Simulation summary

Calculations on Mg2Pt9In [P4/mmm] with r²SCAN yield an unscreened Drude plasma energy of 5.10 eV, a minimum principal-axis bare plasma energy ħω_p,min of 4.22 eV, a first (lowest) plasmon energy of 19.63 eV, a solar absorptance of an opaque sample of 33 %, a fraction of daylight transmitted by a 10-nm-thick film of 13 % and a hyperbolic spectral bandwidth Δ(ħω) of 0.00 eV.
With r²SCAN, we obtain for La2Cu4ZnGe3 [P-4m2] an unscreened Drude plasma energy of 4.47 eV, a minimum principal-axis bare plasma energy ħω_p,min of 3.75 eV, a first (lowest) plasmon energy of 14.16 eV, a plasmonic figure of merit −ε′/ε″ at 633 nm of 0.05, a solar absorptance of an opaque sample of 43 % and a fraction of daylight transmitted by a 10-nm-thick film of 32 %.
Calculations on MoRu [C2/m] with r²SCAN yield an unscreened Drude plasma energy of 5.70 eV, a minimum principal-axis bare plasma energy ħω_p,min of 5.03 eV, a first (lowest) plasmon energy of 11.07 eV, a plasmonic figure of merit −ε′/ε″ at 633 nm of 0.09, a solar absorptance of an opaque sample of 30 % and a fraction of daylight transmitted by a 10-nm-thick film of 10 %.
With r²SCAN, we obtain for NaLaCu2P2 [P-3m1] an unscreened Drude plasma energy of 1.85 eV, a minimum principal-axis bare plasma energy ħω_p,min of 1.39 eV, a first (lowest) plasmon energy of 0.56 eV, a width of the transparency window above the plasmon of 0.28 eV, a solar absorptance of an opaque sample of 63 % and a fraction of daylight transmitted by a 10-nm-thick film of 38 %.
Calculations on Sc2NbRh5 [Pbam] with r²SCAN yield an unscreened Drude plasma energy of 3.27 eV, a minimum principal-axis bare plasma energy ħω_p,min of 2.85 eV, a first (lowest) plasmon energy of 10.69 eV, a solar absorptance of an opaque sample of 40 %, a fraction of daylight transmitted by a 10-nm-thick film of 20 % and a hyperbolic spectral bandwidth Δ(ħω) of 0.00 eV.
With r²SCAN, we obtain for ZrGe2 [Cmcm] an unscreened Drude plasma energy of 3.52 eV, a minimum principal-axis bare plasma energy ħω_p,min of 2.14 eV, a first (lowest) plasmon energy of 17.87 eV, a solar absorptance of an opaque sample of 43 %, a fraction of daylight transmitted by a 10-nm-thick film of 17 % and a hyperbolic spectral bandwidth Δ(ħω) of 0.00 eV.
Calculations on HfIr6Al5 [Immm] with r²SCAN yield an unscreened Drude plasma energy of 4.29 eV, a minimum principal-axis bare plasma energy ħω_p,min of 2.68 eV, a first (lowest) plasmon energy of 22.81 eV, a solar absorptance of an opaque sample of 46 %, a fraction of daylight transmitted by a 10-nm-thick film of 33 % and a hyperbolic spectral bandwidth Δ(ħω) of 0.00 eV.
Calculations on LaPdAl3 [I-4m2] with r²SCAN yield an unscreened Drude plasma energy of 4.61 eV, a minimum principal-axis bare plasma energy ħω_p,min of 4.49 eV, a first (lowest) plasmon energy of 13.36 eV, a solar absorptance of an opaque sample of 43 %, a fraction of daylight transmitted by a 10-nm-thick film of 25 % and a hyperbolic spectral bandwidth Δ(ħω) of 0.00 eV.
Calculations on Co5Al4Si [P4/mmm] with r²SCAN yield an unscreened Drude plasma energy of 4.21 eV, a minimum principal-axis bare plasma energy ħω_p,min of 3.90 eV, a solar absorptance of an opaque sample of 49 %, a fraction of daylight transmitted by a 10-nm-thick film of 34 % and an average interband ε₂ between 800 and 2500 nm of 21.
Calculations on La5RhAg4 [P4/mmm] with r²SCAN yield an unscreened Drude plasma energy of 3.94 eV, a minimum principal-axis bare plasma energy ħω_p,min of 3.57 eV, a first (lowest) plasmon energy of 10.74 eV, a solar absorptance of an opaque sample of 42 %, a fraction of daylight transmitted by a 10-nm-thick film of 30 % and a hyperbolic spectral bandwidth Δ(ħω) of 0.00 eV.
Calculations on ScTi2SnN [P4/mmm] with r²SCAN yield an unscreened Drude plasma energy of 2.26 eV, a solar absorptance of an opaque sample of 48 %, a fraction of daylight transmitted by a 10-nm-thick film of 28 % and an average interband ε₂ between 800 and 2500 nm of 33.
With r²SCAN, we obtain for CaZn4Ge3 [P4/mmm] an unscreened Drude plasma energy of 3.20 eV, a minimum principal-axis bare plasma energy ħω_p,min of 2.90 eV, a first (lowest) plasmon energy of 14.22 eV, a solar absorptance of an opaque sample of 45 %, a fraction of daylight transmitted by a 10-nm-thick film of 17 % and a hyperbolic spectral bandwidth Δ(ħω) of 0.00 eV.